Mn₄O₇F (P2₁, No. 4); r²SCAN+U; nearest-neighbour bond length d(Mn–O): 1.82 Å; nearest-neighbour bond length d(Mn–F): 1.98 Å
La₅Ni₂Au intermetallic (I4/mcm, No. 140); r2SCAN meta-GGA; shortest Ni–Ni distance: 2.69 Å; nearest-neighbour bond length d(La–Ni): 2.93 Å; nearest-neighbour bond length d(La–Au): 3.32 Å
barium neptunium molybdenum oxide Ba₂NpMoO₆ (I4/m, No. 87); r²SCAN+U; nearest-neighbour bond length d(Mo–O): 2.12 Å; nearest-neighbour bond length d(Np–O): 2.12 Å; nearest-neighbour bond length d(Ba–O): 2.85 Å
CsTaSiSe5 (P-1); r²SCAN+rVV10; nearest-neighbour bond length d(Si–Se): 2.25 Å; nearest-neighbour bond length d(Ta–Se): 2.45 Å; nearest-neighbour bond length d(Cs–Se): 3.61 Å
terbium manganese silicide TbMnSi (Pnma, No. 62); r2SCAN meta-GGA; nearest-neighbour bond length d(Mn–Si): 2.55 Å; nearest-neighbour bond length d(Tb–Si): 2.99 Å
bismuth manganese gallium sulfide BiMn₂GaS₆ (P2₁/m, No. 11); r2SCAN meta-GGA; nearest-neighbour bond length d(Ga–S): 2.22 Å; nearest-neighbour bond length d(Mn–S): 2.31 Å; nearest-neighbour bond length d(Bi–S): 2.61 Å
La₄Y₃Mg intermetallic (P4/mmm, No. 123); r2SCAN meta-GGA; nearest-neighbour bond length d(La–Mg): 3.45 Å; nearest-neighbour bond length d(La–Y): 3.63 Å
HgAlTeI (P3m1, No. 156); r²SCAN+rVV10; nearest-neighbour bond length d(Al–I): 2.47 Å; nearest-neighbour bond length d(Al–Te): 2.67 Å; nearest-neighbour bond length d(Hg–I): 3.77 Å